Crystal, Case, Method, Remark, Result
Si-terminated fluorite CoSi2(111) / 4 atomic planes of bcc Ta(110) / Si-terminated fluorite CoSi2(111) junction, "bottom-up layer order, 5:8:5 surface meshes in the common cell, largest strain 1%, in-plane misorientation of close-packed rows 25° between layers 1 and 2 and 25° between layers 2 and 3, crystal axes of the two leads aligned", r2SCAN, an idealized interface, "net Bader charge of the lower CoSi2 layer normalised by area -4.4 e/nm²; Bader charge transfer per unit area, Ta (positive when the Ta donates electrons) 8.7 e/nm²; Q_Bader/A of the upper CoSi2 -4.4 e/nm²"
Si-terminated fluorite CoSi2(111) / B20 CoSi(001) junction, "written bottom/top, 5:3 surface unit cells matched, mismatch strain up to 2.5%, each crystal twisted by 7° from the previous one (close-packed rows)", r2SCAN, an idealized interface, net Bader charge of the lower CoSi2 layer normalised by area 0.8 e/nm²; Q_Bader/A of the upper CoSi -0.8 e/nm²
Si-terminated fluorite CoSi2(111) / CsCl-type IrAl(110) junction, "listed from the bottom up, strained by up to 2.3%, each crystal's close-packed rows turned from the last one's by 9°", r2SCAN, an idealized interface, net Bader charge of the lower CoSi2 layer normalised by area 0.2 e/nm²; Q_Bader/A of the upper IrAl -0.2 e/nm²